| Formula | System | Method | Remark | ⁷¹Ga quadrupole coupling C_Q (eQV_zz/h) [MHz] |
|---|---|---|---|---|
| low-density a-InGaZnO$_{4}$ (ρ = 5.53 g/cm³) | Ga atom (bonded to 4 O; 3.80 Å from the defect) at an O vacancy (charge +2; the missing O was bonded to 1 In, 2 Ga and 1 Zn; nearest metals Ga at 2.1 Å, Ga at 2.2 Å, In at 2.5 Å, Zn at 2.8 Å and Ga at 3.7 Å) | HSE06 on r2SCAN geometries | such values missed their lab check; a learned potential made the glass | -21.6 |